Calculated properties

Crystal & Symmetry & Method & Hill shear modulus [GPa] & E_VRH [GPa] & Stiffness matrix element C11 [GPa] & Stiffness matrix element C12 [GPa] & Stiffness matrix element C13 [GPa] & Stiffness matrix element C33 [GPa] \\
\hline
HgCdSe2 & P3m1 & PET-OMAD-S (machine-learned potential) & 13.35 & 36.82 & 69.40 & 45.25 & 36.39 & 80.45 \\